Formula & System & Functional & Remark & Shortest cell edge in the pseudocubic setting [angstrom] & b$_{pc}$ (a$_{pc}$ ≤ b$_{pc}$ ≤ c$_{pc}$) [angstrom] & Longest pseudocubic axis [angstrom] \\
\hline
Ge/Ce co-doped tetragonal Hf$_{0.5}$Zr$_{0.5}$O$_{2}$ (P42/nmc) with 3.12% Ge and 3.12% Ce on the cation sites & stress-free, Hf$_{15}$Zr$_{15}$GeCeO$_{64}$ SQS supercell, one configuration & DFT-PBEsol & not checked against measurements & 5.063 & 5.069 & 5.175 \\
polar orthorhombic (Pca21) Hf$_{0.5}$Zr$_{0.5}$O$_{2}$ with Ga on 12.5% of the cation sites and compensating vacancies on 3.12% of the O sites & on a (111) polar-phase template at -2% epitaxial strain, in its own energetically favored orientation, one Hf$_{14}$Zr$_{14}$Ga$_{4}$O$_{62}$ quasirandom configuration & DFT-r2SCAN & not checked against measurements; the best-oriented polar phase is strongly distorted & 5.016 & 5.059 & 5.234 \\
monoclinic (P21/c) Hf0.5Zr0.5O2 with Gd on 12.5% of the cation sites and F on 6.25% of the anion sites & stress-free, one quasi-random Hf14Zr14Gd4O60F4 cell & DFT (LDA) & not checked against measurements & 5.137 & 5.188 & 5.280 \\
antipolar orthorhombic (Pbca) Hf0.5Zr0.5O2 with Y on 6.25% of the cation sites and Ta on 6.25% of the cation sites & clamped to the polar phase's (001) plane at +2% biaxial strain, in its own lowest orientation, one quasi-random Hf14Zr14Y2Ta2O64 cell & DFT-PBEsol & not checked against measurements & 4.936 & 5.145 & 5.352 \\